Computed values

HSE06-D3(BJ)//r²SCAN+rVV10 run on hydroxylated (0001) surface of hexagonal La2O3 with 10.0 OH groups per nm², reaction O-H* + TaCl5 → O-TaCl4* + HCl (first ligand exchange), cell cross-section 1.20 nm² parallel to the surface (remark: r2SCAN+rVV10 missed its lab check on barriers; a higher saddle may lie on the way; other bonds change too; the saddle covers only a later part of the step; the saddle may be that of another motion) finished: Ea (relative to the adsorbed state) = 1.55 eV, ΔE‡_overall, largest rise from any state to a subsequent one, desorption step included = 1.87 eV